Simulation summary

NaAgC2N2 (space group R-3m) / HSE / theoretical band gap: 3.65 eV
Zn2SeS (space group P-4m2) / HSE / theoretical band gap: 2.77 eV
Mg4HgS2Se3 (space group R3m) / optB88-vdW / theoretical band gap: 0.79 eV
monoclinic In4AlSb3P2 (space group Cm, no. 8) / HSE03 / theoretical band gap: 0.54 eV
TaPd2Zn (space group P4/mmm) / OFR2 / theoretical band gap: 0.00 eV
cubic Sc6Sn2N (space group Fm-3m, no. 225) / HSE / theoretical band gap: 0.00 eV
rhombohedral In3Al2N4As (space group R3m, no. 160), (10-10) biaxial strain, ε = -1% / HSE / theoretical band gap: 0.00 eV
trigonal SrSbBiO6 (space group P312, no. 149), under uniaxial strain of +3% in the [11-20] direction / LDA / theoretical band gap: 1.58 eV
monoclinic Sr2Ca2Mg2AsP3 (space group Cm, no. 8), [001]–[010] shear strain: +1.5% / HSE / theoretical band gap: 1.75 eV
hexagonal Zr3Bi (space group P63/mmc, no. 194) / GGA-PBEsol / theoretical band gap: 0.00 eV; vs expt.: Zr3Bi (phase not stated): band gap = 0 eV (a metal, no gap)
zinc-blende cobalt mononitride, -4.5% [110] uniaxial strain, lateral dimensions fixed / r²SCAN / theoretical band gap: 0.00 eV
trigonal ScIn2N3 (space group P-3m1, no. 164), (0001) biaxial strain, ε = -2.25% / PBEsol0 / theoretical band gap: 2.96 eV
rhombohedral Lu2PdZnO6 (space group R-3, no. 148) / HSE / theoretical band gap: 3.35 eV
MgZr2O5 (space group Cmcm) / HLE17 / theoretical band gap: 4.64 eV
rhombohedral MgHg3S2Se2 (space group R3m, no. 160) / HSEsol / theoretical band gap: 0.00 eV
La3SnN (space group Pm-3m) / BEEF-vdW / theoretical band gap: 0.00 eV